DFT results

crystal  space group  system  theory  remark  highest spin magnetic moment among all atomic sites [μB]  measured
ZrV  Pm-3m  -  DFT (PBEsol)  -  1.640  -
Ruddlesden–Popper Co2Sr3O5Cl2  -  +1.5% strain applied along the [110] axis  PBE+D3(BJ)  doubtful  1.582  -
ZnFe9Mg2O16  C222  -  PBE+U  -  4.300  -
NiSr2TeO6  I4/m  -  WC  not the ground state  1.567  -
MnZnO2  Pmc21  -3% biaxial strain in the (001) plane  SCAN  -  4.453  -
AlMnBO4  Ccc2  -  r2SCAN meta-GGA  -  4.580  -
ordered VSe1.5Te0.5  -  two-dimensional structure  DFT (PBE)  -  0.962  -
LiFe3O2F6  P21/c  -  PBE+U  -  4.350  -
TiCoY2O6  Fm-3m  lattice fixed to that of La2CoTiO6  HSE06 hybrid DFT  doubtful: the run may have ended in a false, metastable or unconverged electronic or spin state  0.883  -
ordered CrI0.5Br2.5  -  two-dimensional structure, both in-plane lattice constants changed by +1%  r2SCAN+rVV10  -  2.834  -
perovskite yttrium chromite  -  -1% isotropic strain within the (100) plane  DFT (PBEsol)  not the ground state  2.978  unstrained YCrO3 (orthorhombic perovskite, Pnma): ordered moment = 3 μB (for Cr, neutron diffraction)
Ca2TiMnO6  P4/mmm  -  r2SCAN meta-GGA  not the ground state  2.668  -